Calculated properties

slab model of the orthorhombic Pca21 Hf0.5Zr0.5O2 (101) surface (free-standing, 8 cation layers), 4 H2O adsorbed per side and 1 H⁺ moved to the negative side from the positive side for every 37 Å², alternately stacked Hf and Zr planes, polar direction parallel to c; r2SCAN+rVV10 (remark: not checked against measurements); average bond length of 3-fold coordinated O at the positive polar surface: 2.13 Å; mean Bader charge of 3-coordinate oxygen at the positively polarised face: -1.30 e; mean bond length ⟨d⟩ between OH and its 1 cation neighbour on the face with positive bound charge: 2.06 Å; average QTAIM charge of OH with 1 cation neighbor at the surface with positive polarization charge: -0.68 e; mean bond distance to the cations for 2-coordinate OH on the positively polarised face: 2.22 Å; mean atoms-in-molecules (AIM) charge of OH shared by 2 cations on the positively poled face: -0.70 e
freestanding (-111)-oriented monoclinic HfO2 (P21/c) thin film with a thickness of 5 cation layers, 6 H2O adsorbed on each surface per 44 Å² cell; r2SCAN+rVV10 (remark: not checked against measurements); average bond length d_avg of surface O coordinated to 3 metal atoms: 2.11 Å; Bader partial charge averaged over surface oxygen atoms bridging 3 cations: -1.31 e; average bond length d_avg of surface O coordinated to 4 metal atoms: 2.17 Å; Bader partial charge averaged over surface oxygen atoms bridging 4 cations: -1.34 e; average metal–OH bond length of surface μ_1-OH: 2.14 Å; average net charge from Bader analysis of surface OH coordinated to 1 metal center: -0.69 e